DFT results

When O trapped at a vacancy of C in ZrC [Fm-3m] (O next to 6 Zr, including the vacancy's formation, O taken from O2 gas, removed C referred to the pure element) is calculated with r2SCAN (remark: not checked against measurements), the solution energy E_sol excluding zero-point energy is -4.71 eV and the zero-point-corrected energy of solution ΔE_sol is -4.70 eV.

When an interstitial silver impurity in amorphous hydrogenated carbon (a-C:H, 36% H) (charge -1, Fermi level at mid-gap, mean over cells' lowest sites) is calculated with r2SCAN (remark: not checked against measurements; the glass is a bond-switching model; the glass settled further in some cells), the solution energy referenced to bulk Ag is 2.92 eV and the solution energy relative to an isolated Ag atom is 0.05 eV.

We ran optB86b-vdW on r2SCAN geometries on a hafnium-for-aluminum substitution in Al3Ru2 [I4/mmm] (the lowest of the inequivalent sites, rich limits set by the pure elements or spontaneous vacancies, ignoring other compounds) (remark: not checked against measurements) and found that its dissolution energy of Hf from bulk Hf (Ru-rich) is -1.50 eV and its dissolution energy of Hf from bulk Hf (Al-rich) is -0.38 eV.

We ran r2SCAN+rVV10 on rescaled r2SCAN geometries on an interstitial boron atom in niobium disilicide [P6222] (most stable site, B next to 4 Si and 4 Nb, B taken from α-rhombohedral B) (remark: not checked against measurements) and found that its solution energy E_sol excluding zero-point energy is 0.94 eV.

We ran RPBE on r2SCAN geometries on a rhodium-for-silicon substitution in zirconium disilicide [Cmcm] (the lowest of the inequivalent sites, rich limits set by the pure elements or spontaneous vacancies, ignoring other compounds) (remark: not checked against measurements) and found that its dissolution energy of Rh from bulk Rh (Zr-rich) is -1.28 eV and its dissolution energy of Rh from bulk Rh (Si-rich) is -0.45 eV.

We ran PBEsol on r2SCAN geometries on a lanthanum-for-nickel substitution in trinickel silicide [Pm-3m] (rich limits set by the pure elements or spontaneous vacancies, ignoring other compounds) (remark: not checked against measurements) and found that its dissolution energy of La from bulk La (Ni-rich) is 4.10 eV and its dissolution energy of La from bulk La (Si-rich) is 3.39 eV.

When an antimony-for-titanium substitution in titanium disilicide [Cmcm] (rich limits set by the pure elements or spontaneous vacancies, ignoring other compounds) is calculated with RPBE on r2SCAN geometries (remark: not checked against measurements), the dissolution energy of Sb from bulk Sb (Ti-rich) is 5.75 eV and the dissolution energy of Sb from bulk Sb (Si-rich) is 4.38 eV.

When a niobium-for-nickel substitution in nickel monoaluminide [Pm-3m] is calculated with optB86b-vdW on r2SCAN geometries (remark: not checked against measurements), the defect formation energy of dissolved Nb, chemical potentials fixed by bulk Nb and bulk Ni is 2.57 eV.